Task: estimate the HISS result for a 2D sheet of ZrS2 in R-3m (5 layers thick).
Answer: CBM effective mass 0.49 m_0

Task: estimate the rev-vdW-DF2 result for a 2D sheet of chloromagnesite (MgCl2) (2 layers thick).
Answer: CBM effective mass 0.38 m_0

Task: estimate the rVV10 result for a 2D sheet of TeSe2 in C2 (2 layers thick).
Answer: CBM effective mass 0.36 m_0

Q: What does PBEsol give for BaPb3Ca4Te8 in I4/mmm?
A: The CBM effective mass is 0.14 m_0.

Q: What does r²SCAN+D3(BJ) give for ordered Al0.75In0.25Se in Cm (remark: doubtful)?
A: The CBM effective mass is 0.49 m_0.

Q: What does r²SCAN+D3(BJ) give for HfSnPtSe6 in Cm (remark: doubtful)?
A: The CBM effective mass is 1.02 m_0.

Task: estimate the r²SCAN+D3(BJ) result for BiSb3S2Se4 in Pm.
Answer: CBM effective mass 0.20 m_0

Q: What does EV93 give for Li3AsSSe3 in Cm (remark: doubtful)?
A: The CBM effective mass is 1.10 m_0.

Q: What does r²SCAN give for Cu4Si2Se5S in Cm?
A: The CBM effective mass is 0.16 m_0.

Task: estimate the PBEsol result for Cd8S5SeTe2 in Pmm2.
Answer: CBM effective mass 0.07 m_0

Task: estimate the HISS result for Be2HgZnTe4 in P3m1 (remark: doubtful).
Answer: CBM effective mass 0.48 m_0

Task: estimate the r²SCAN result for Ag4Hf2S4TeSe in Cm (remark: doubtful).
Answer: CBM effective mass 0.42 m_0

Q: What does PBEsol give for Nb2Ir2GaBi in I-42d (remark: doubtful)?
A: The CBM effective mass is 0.24 m_0.

Task: estimate the r²SCAN+rVV10 result for BeCN2 in I-4m2.
Answer: CBM effective mass 0.74 m_0

Task: estimate the r²SCAN result for Li4Tl2ICl5 in I-42m.
Answer: CBM effective mass 0.61 m_0

Q: What does r²SCAN+D3(BJ) give for HfZr5S2Se10 in P1 (remark: doubtful)?
A: The CBM effective mass is 0.54 m_0.

Task: estimate the PBEsol result for Mg3SeTe2 in Cc.
Answer: CBM effective mass 0.17 m_0

Q: What does rVV10 give for a 2D sheet of HfPt2S2Se4 in C2/m (layer number N = 1)?
A: The CBM effective mass is 0.86 m_0.

Q: What does PBEsol give for Ba2CaAlGaP4 in Cm (remark: doubtful: the gap is so narrow that the bands may be inverted)?
A: The CBM effective mass is 0.27 m_0.

Measurements on HgSe (F-43m) find an electron mass of 0.03 m_e (density-of-states).
Q: What does HSE06+D3 give for HgSe in Pnma?
A: The CBM effective mass is 0.16 m_0.

Task: estimate the r²SCAN+D3(BJ) result for KLi2F3 in I4/mmm.
Answer: CBM effective mass 0.62 m_0

Q: What does r²SCAN give for Ba2Pb6Se5S3 in I4/mmm?
A: The CBM effective mass is 0.17 m_0.

Q: What does GAM give for NaAg3ZrSeS3 in R3m?
A: The CBM effective mass is 0.36 m_0.

Q: What does r²SCAN give for K2Mg2CuAgSe4 in P-1?
A: The CBM effective mass is 0.47 m_0.

Task: estimate the WC result for Ag3ScAl2O6 in C2/m.
Answer: CBM effective mass 0.49 m_0

Q: What does PBEsol give for CdZn3Se2Te2 in R3m?
A: The CBM effective mass is 0.07 m_0.

Q: What does r²SCAN+D4 give for Bi5SbSe3Te6 in Cm?
A: The CBM effective mass is 0.13 m_0.

Task: estimate the r²SCAN+D3(BJ) result for a 2D sheet of TaO2I in Cmcm (layer number N = 1).
Answer: CBM effective mass 0.32 m_0

Q: What does r²SCAN give for In2GaBNP3 in P1?
A: The CBM effective mass is 0.16 m_0.

Task: estimate the r²SCAN+D3(BJ) result for ScZrTaO6 in P42nm.
Answer: CBM effective mass 1.48 m_0

Q: What does r²SCAN give for Ga5P2As2Sb in C2?
A: The CBM effective mass is 0.07 m_0.

Task: estimate the PBEsol result for Al3PAsSb in C2221 (remark: doubtful).
Answer: CBM effective mass 0.30 m_0